Computed values

crystal	case	theory	remark	log10(equilibrium coverage) of the molecularly adsorbed species at 250 °C, as a fraction of sites and with reactions neglected
amorphous SiO$_2$ with 4.1×10¹⁴ OH/cm²	tris(dimethylamino)silane adsorbed on a full inhibitor layer of (dimethylamino)trimethylsilane (bound by SiMe3(NMe2) + H* → SiC3H9* + C2H7N; 2.8 per nm²), surface cell area 1.45 nm², p = 10 Pa	transition-state theory on HSE06-D3(BJ)//r2SCAN+rVV10	not checked against measurements; one patch of a glass that a learned potential made; the slab has a lower form; with estimated vibrations	-8.7